the intermediate in the aqueous cleavage of the Ge-H bond of Ge(SiH3)F2-H (a cluster model of SiGe) by HF (3 further explicit waters, etchant at 1 mol/L, associative path; at this point: adduct) was studied in B3LYP-D4/C-PCM, where its Ge–H(leaving group) distance equals 1.530 Å. Within r²SCAN, the v(C) defect in zinc-blende SiC (in its lowest form at each charge) (remark: not checked against measurements) is found to have an algebraically smallest eigenvalue of Pij, the elastic dipole tensor, in the 0 charge state (positive if the crystal expands) of -10.0 eV, a middle principal value of the elastic dipole tensor Pij at q = 0 (positive = expands the crystal) of -10.0 eV and a highest principal component of the elastic dipole tensor, P_max (charge state 0, positive for expansion of the host) of 12.2 eV. The Sb(Al) defect in YAG (Al₅Y₃O₁₂) in No. 230 (on the 16a site with 6 O neighbours at a mean 1.92 Å) was studied in DD-RSH-CAM (remark: the host's gap may be too wide), where its (2+/0) transition level above the valence band equals 5.57 eV and its (2+/0) transition level below the conduction band equals 2.52 eV. Within r2SCAN+rVV10, the short-circuited NiSi₂/o-ZrO₂/NiSi₂ heterostructure (polar Pca2_1 phase, Si-terminated electrodes, all layers (001)-oriented) (8 cation planes thick, fluorite-type NiSi2 strained to fit the film, abrupt single-domain model, polarization counted from cubic fluorite, at the interface that the polarization points toward) (remark: not checked against measurements; the electrode is strained by up to 5.8%; an electrode reconstructed) is found to have an areal number density of film O to electrode Si contacts of 7.5 per nm², a shortest O(film)–Si(electrode) distance of 1.72 Å, a ⟨d⟩ of O(film)–Si(electrode) contacts of 1.72 Å, an areal number density of film Zr to electrode Si contacts of 30.0 per nm², a shortest Zr(film)–Si(electrode) distance of 2.81 Å and a ⟨d⟩ of Zr(film)–Si(electrode) contacts of 2.93 Å. the gas-phase dissociative ionization e⁻ + B(GeH3)Cl2 → BCl2⁺ + GeH3 + 2 e⁻ was studied in r2SCAN-D4//ωB97X-D3(BJ) (remark: not checked against measurements), where its 0 K thermochemical limit for the reaction equals 10.69 eV. H atom transfer from adsorbed CH₃CH(CH₃)C(CH₃)CH₃ to the Al-terminated RuAl(100) surface, leaving CH₃C(CH₃)C(CH₃)CH₃* was studied in rev-vdW-DF2, where its stretched C-H bond length in the TS geometry (bond breaking) equals 1.87 Å, its ν‡ (magnitude of the imaginary frequency, fixed slab) equals 378 cm-1, its transition-state net Bader charge of the adsorbate equals -0.90 e and its ZPVE correction to the forward barrier height equals -0.13 eV. Within r2SCAN+rVV10, the reaction Si-O + CH3OH → Si-OCH3 + H-O of one molecule with one Si-O bond in methylated silica glass (SiCOH) with three Si atoms for every two methyl groups (simulation cell Si₂₇C₁₈O₄₅H₅₄) (at the bond with the lowest transition state found) (remark: barely checked against measurements; the glass is a bond-switching model; probably about 0.2 eV too low, to judge by coupled cluster on molecules) is found to have an energy barrier relative to the most stable pre-reaction complex at the bond of 1.28 eV. An In atom (neighbours O at 2.11, 2.11, 2.19, 2.21, 2.23 and 2.59 Å; nearest metal Zn at 2.94 Å; 4.19 Å from the defect) at an O vacancy (charge +1; the missing O was bonded to 2 In and 1 Ga; nearest metals In at 1.7 Å, In at 2.1 Å, Ga at 2.1 Å, Ga at 3.2 Å and Zn at 3.4 Å) in In-Ga-Zn oxide (amorphous, 2:1:2 metal atomic ratio) was studied in LAK on r2SCAN geometries (remark: a learned potential made the glass; it may ionize in a larger cell; this form is never the stable one in HSE06), where its l = 0 component of the spin population in the atom's PAW augmentation sphere equals 0.001 electrons, its p spin population ρp inside the atom's PAW sphere equals 0.000 electrons and its d contribution to the atomic spin moment inside the PAW sphere equals 0.000 electrons. A Cuᵢ-C(O) pair in low quartz (SiO₂) (charge +1, spin 1, about C1 symmetry, nucleus: O with 2 Si at 1.64 to 1.68 Å and 1 Cu at 2.05 Å, 2.6 Å from the atom with the most spin) was studied in DD-PBE0 on HSE06 geometries (remark: the ground state is unsure), where its ¹⁷O A_iso equals -25.6 MHz, its anisotropic part b of the ¹⁷O hyperfine interaction (A∥ = a_iso + 2b) equals -5.56 MHz and its spin density integrated over the atom's Voronoi cell equals 0.065 electrons. Within HISS, Li on Ga's site in β-Ga2O3 in C2/m (on the Ga site with 6 O neighbours at a mean 2.00 Å, net spin 1 μB at charge -1 and 0 μB at charge -2, in a metastable form at charge -1) (remark: such values missed their lab check) is found to have a reorganisation energy λ for q = -1, starting at the q = -2 equilibrium geometry of 1.25 eV, a Huang-Rhys parameter for charge state -1, from the relaxed geometry of charge state -2 of 29, an effective mode energy in charge state -1, one-dimensional -1/-2 configuration coordinate of 38 meV, a reorganisation energy λ for q = -2, starting at the q = -1 equilibrium geometry of 1.42 eV, a Huang-Rhys parameter for charge state -2, from the relaxed geometry of charge state -1 of 29 and an effective mode energy in charge state -2, one-dimensional -1/-2 configuration coordinate of 44 meV. a short-circuited Cu(001)/wurtzite AlN(0001)/Cu(001) capacitor (8 cation planes thick, fcc Cu strained to fit the film, abrupt single-domain model) was studied in PBEsol on r2SCAN+rVV10 geometries (remark: not checked against measurements; the electrode is strained by up to 6.4%), where its electric field across the film thickness (negative when opposing the polarisation) equals -4.7 MV/cm. An O atom (bonded to 1 Ga and 2 Zn; 3.22 Å from the defect) at an O vacancy (charge +2; the missing O was bonded to 2 Ga and 2 Zn; nearest metals Zn at 2.4 Å, Ga at 2.4 Å, Zn at 2.5 Å, Ga at 3.0 Å and Zn at 3.1 Å) in In-Ga-Zn oxide (amorphous, 1:3:6 metal atomic ratio) was studied in r²SCAN (remark: such values missed their lab check; a learned potential made the glass), where its ¹⁷O quadrupole coupling C_Q (eQV_zz/h) equals 4.92 MHz and its quadrupole asymmetry parameter η equals 0.58.